crystal; case; method; remark; ¹⁷O NMR quadrupolar coupling parameter C_Q [MHz]; EFG asymmetry parameter η
a-InGaZnO4 at a low density of 5.24 g/cm³; "O atom (bonded to 1 In, 1 Ga and 1 Zn; 3.90 Å from the defect) at interstitial H (charge -1; as a hydroxyl; nearest metals Zn at 2.4 Å, Ga at 2.6 Å, In at 2.6 Å, In at 2.7 Å and Ga at 2.9 Å)"; r2SCAN; "such values missed their lab check; a learned potential made the glass; metals trap two of the electrons, and in HSE06 such forms are almost never as stable as charge +1"; 4.44; 0.45